{"formula": "Ta2Co3Ru3", "sg": "Fmmm", "xc": "r2SCAN+rVV10", "remark": "doubtful: it includes the strain energy of another functional's geometry", "enthalpy of mixing ΔH_mix from the Pm-3m end members TaCo3 and TaRu3 [meV atom⁻¹]": 29.91}